fluorinated monoclinic HfO2(-111) surface (18.3 F/nm²), surface Hf atom (bonded to 3 O, 4 F and H; 2.2 Å below the adsorbate-free surface's top heavy atom) beside intact adsorbed Si2H6, 0.76 nm⁻² coverage
functional: r2SCAN on r2SCAN+rVV10 geometries
remark: the surface is metastable, as it has a lower form; less sure, as electrons probably drifted into a level that the hole pulls down
Bader charge of Hf (with the core hole, counting its charge): 2.85 e

clean Mo(110), Hf atom (bonded to 4 O, and to Mo of the surface) of intact adsorbed Hf(OiPr)4, 0.65 nm⁻² coverage
functional: r2SCAN on r2SCAN+rVV10 geometries
Bader charge of Hf (ground state): 2.15 e
Bader charge of Hf (with the core hole, counting its charge): 1.83 e
adsorbate's gain of Bader electrons with the core hole (which overstates the charge transfer): 1.16

rhodium silicide (space group Pnma), vacancy-mediated migration of Hf, substitutional on the Rh site, paired with a Rh vacancy, b < a < c setting
functional: r²SCAN
Bader charge of Hf (at the transition state): 1.61 e
magnetic moment of Hf (at the transition state): 0 μB
relaxation volume (at the transition state): 8.8 Å³
shortest Hf-Si distance (at the transition state): 2.59 Å
shortest Hf-Rh distance (at the transition state): 2.79 Å

an extra Hf atom in amorphous Ti42Si8N50, relaxed from the largest voids, mean over sites
functional: r²SCAN
remark: a learned potential made the glass
Bader charge of Hf (at the easiest hop's saddle): 1.86 e
Bader volume of Hf (at the easiest hop's saddle): 13.6 Å³
magnetic moment of Hf (at the easiest hop's saddle): 0 μB
distance from Hf to its nearest atom (at the easiest hop's saddle): 2.08 Å

ordered Hf0.5Zr0.5O2 (space group Pc), pair made of C at the O position and La at the Zr position (CO–LaZr), polar orthorhombic phase, Hf and Zr in alternate (001) planes, charge +1, on the O site with 2 Hf at 2.13 to 2.25 Å and 2 Zr at 2.13 to 2.26 Å, atom: Hf with 6 O at 2.04 to 2.18 Å and 1 C at 2.38 Å, 2.4 Å from the defect
functional: r²SCAN
Bader charge of Hf (ground state): 2.56 e
change in the Bader charge of Hf (from the perfect crystal): -0.10 e

AuAl2 (space group Fm-3m), Hf on Al's site
functional: r²SCAN
Bader charge of Hf: 1.74 e
magnetic moment of Hf: 0 μB
relaxation volume: 9.0 Å³
shortest Hf-Au distance: 2.67 Å
shortest Hf-Al distance: 3.05 Å

cobalt disilicide (space group Fm-3m), (111) cleavage through a layer of substitutional Hf on Co sites, fluorite-type, areal density 2.05 nm⁻² of Hf (1 in 4 primitive cells of the plane), charge-neutral, split between layers 1.53 Å apart, Si termination on both halves, Hf incorporated in the uncleaved crystal
functional: r²SCAN
Bader charge of Hf: 1.29 e
shortest Hf-Si distance: 2.564 Å
expansion normal to the sheet: 0.18 Å